DFT results

Sc3SiTe2 in P-3m1, (01-12) slab | r²SCAN | adsorption energy of intact NH3 (r²SCAN) -1.11 eV
Sc6SeS5 in C2/m, (10-1) slab | r²SCAN | adsorption energy of intact NH3 (r²SCAN) -0.96 eV
intermetallic MgTi3Co4 in R-3m, (0001) slab | r²SCAN | adsorption energy of intact NH3 (r²SCAN) -1.16 eV
AuGaO2 (gold gallium oxide) in P6_3/mmc, (10-10) slab | r²SCAN | adsorption energy of intact NH3 (r²SCAN) -1.11 eV
ordered ZrSb0.5P0.5 in P6_3/mmc, (10-10) slab | r²SCAN | adsorption energy of intact NH3 (r²SCAN) -1.17 eV
Eu2Ge (europium germanide) in Pnma, (001) slab | r²SCAN | adsorption energy of intact NH3 (r²SCAN) -0.70 eV
intermetallic Zr2NiGa3 in Cm, (31-1) slab | r²SCAN | adsorption energy of intact NH3 (r²SCAN) -1.20 eV
ScCoSi (scandium cobalt silicide) in Pnma, (101) slab | r²SCAN | adsorption energy of intact NH3 (r²SCAN) -1.10 eV
Ba6Ga5N (barium gallium nitride) in R-3c, (10-14) slab | r²SCAN | adsorption energy of intact NH3 (r²SCAN) -0.66 eV
intermetallic SrNiIn4 in Pmma, (001) slab | r²SCAN | adsorption energy of intact NH3 (r²SCAN) -0.77 eV
NaCuZnGa3 in C2/m, (010) surface | r²SCAN | adsorption energy of intact NH3 (r²SCAN) -0.52 eV
Sc6GeS5 in C2/m, (10-1) slab | r²SCAN | adsorption energy of intact NH3 (r²SCAN) -0.92 eV
ScSnO (scandium tin oxide) in P4/nmm, (001) slab | r²SCAN | adsorption energy of intact NH3 (r²SCAN) -1.18 eV
DyS2 (dysprosium sulfide) in P4/nmm, (111) slab | r²SCAN | adsorption energy of intact NH3 (r²SCAN) -1.09 eV
LaGe (lanthanum germanide) in Cmcm, (021) slab | r²SCAN | adsorption energy of intact NH3 (r²SCAN) -0.78 eV
intermetallic CaCu6Ga6 in Immm, (010) slab | r²SCAN | adsorption energy of intact NH3 (r²SCAN) -0.81 eV